r2SCAN meta-GGA predicts that the (100) surface of SmNi2Ge2 [I4/mmm] (t_film = 4.1 Å) has a calculated electronic band gap of 0.0 eV. r2SCAN meta-GGA gives LaY2Ni4Zn2 [C2/m] a calculated electronic band gap of 0.0 eV. HSE06 hybrid DFT predicts that TiCr3CuTe8 [R3m] has a calculated electronic band gap of 0.0 eV. HSE06 hybrid DFT predicts that the (100) surface of Pd2TeSe2S [P21] (12.2 Å film) has a calculated electronic band gap of 0.0 eV. In the lab, Ga0.5In0.5Sb (alloy, F-43m) shows a band gap of 0.34 eV. GGA-PBEsol gives InGaSb2 [P4/mmm] a calculated electronic band gap of 0.0 eV. HSE06 hybrid DFT gives a film with its surfaces parallel to the (11-20) planes of YPd2Sb (ca. 11 Å thick, in the ordered crystal's own setting, outermost Pd sites occupied by Au) a calculated electronic band gap of 0.0 eV. GGA-PBEsol gives Lu2TaNbO8 [C2] a calculated electronic band gap of 3.6 eV. HISS+SOC gives the (110) surface of BiF3 [Cmcm] (13.7 Å film) a calculated electronic band gap of 6.0 eV. HISS predicts that V4InC2As [P-6m2] has a calculated electronic band gap of 0.0 eV. SOGGA gives the (001) surface of RhPt2Pd8 [C2/m] (t_film = 11.8 Å) a calculated electronic band gap of 0.0 eV. r2SCAN meta-GGA predicts that Fe10B4GaGe [I422] has a calculated electronic band gap of 0.0 eV. HSE06 hybrid DFT gives Mg4Pt2InAl [P-6m2] a calculated electronic band gap of 0.0 eV. HISS predicts that the (001) surface of CdSnGe2O6 [C2/c] (10.5 Å film) has a calculated electronic band gap of 3.2 eV. HSE06 hybrid DFT predicts that Rb2K4AsBi [Amm2] has a calculated electronic band gap of 0.4 eV. r2SCAN meta-GGA gives Ag4Te3SeS2 [Cm] a calculated electronic band gap of 0.0 eV. r2SCAN meta-GGA predicts that Ba8As4SeS [F-43m] has a calculated electronic band gap of 1.2 eV. Measurements on bulk TiSi (Pnma) find a band gap of 0 eV (metallic, no gap). GGA-PBEsol predicts that the (100) surface of TiSi [Cmmm] (t_film = 12.6 Å) has a calculated electronic band gap of 0.0 eV. DD-RSH-CAM gives BeIn2GeN4 [I-42m] a calculated electronic band gap of 2.1 eV. r2SCAN meta-GGA predicts that the (100) surface of La3Fe2N3P2 [I4/mmm] (3.8 Å film) has a calculated electronic band gap of 0.0 eV. r2SCAN meta-GGA predicts that the (100) surface of Sc2ZrIn [I-4m2] (6.5 Å film) has a calculated electronic band gap of 0.0 eV. GGA-PBEsol predicts that Sc2ZrNiCu2Al3 [Amm2] has a calculated electronic band gap of 0.0 eV. HSE06 hybrid DFT gives the (110) surface of TiRuO3 [P2_1/m] (t_film = 10.8 Å) a calculated electronic band gap of 1.9 eV. HSE06 hybrid DFT predicts that a film with its surfaces parallel to the (10-10) planes of Y6MnSn2 (with a thickness of about 14 Å, orientation given in the ordered crystal's own axes) has a calculated electronic band gap of 0.0 eV. PBEsol+DMFT gives a (110) film of Fe2Ge (about 11 Å thick, with Co for the outermost Fe) a calculated electronic band gap of 0.0 eV.